With scalar-relativistic r2SCAN, we obtain for an isolated system of one neutral indium atom and one neutral iridium atom (lowest state found, impact parameter b = 0, vs. E_cm) (remark: not checked against measurements; lacks spin-orbit coupling, which matters here) an apsis of the collision at 1 eV of 1.961 angstrom, an apsis of the collision at 3 eV of 1.886 angstrom, an apsis of the collision at 10 eV of 1.726 angstrom, an apsis of the collision at 30 eV of 1.511 angstrom and an apsis of the collision at 100 eV of 1.243 angstrom. With scalar-relativistic CCSD(T), we obtain for an isolated system of one neutral rubidium atom and one neutral osmium atom (lowest state found, impact parameter b = 0, vs. E_cm) (remark: not checked against measurements) an apsis of the collision at 300 eV of 0.944 angstrom, an apsis of the collision at 1000 eV of 0.698 angstrom and an apsis of the collision at 3000 eV of 0.513 angstrom.